- gas-phase DEA reaction e⁻ + RhBr → Rh⁻ + Br: r²SCAN-D4//ωB97X-D3(BJ) (remark: not checked against measurements; includes a large, rough spin-orbit shift; an atom's spin-orbit lowering may be too small) thermochemical threshold energy at 0 K 2.14 eV
- (21-30) 180° domain wall in wurtzite MgTe, kinked IDB*, kink spacing 2½ cells, migrating by kink motion: r²SCAN+rVV10 (remark: not checked against measurements) wall energy 83.9 mJ/m², barrier for the whole wall to move one step 56.0 mJ/m², field that removes the barrier for the whole wall to move at 0 K 16 MV/cm, change in polarization across the wall 87.7 μC/cm²